First-principles data

reaction Rh(C2H4)2(Cp)* → Rh(C2H4)(Cp)* + C2H4* on Rh(111) precovered with 7.6 CO per nm², surface cell area 1.57 nm²
functional: RPBE//rev-vdW-DF2
remark: any barrier to entering the layer is left out
transition-state energy relative to the gas-phase reactant: 3.11 eV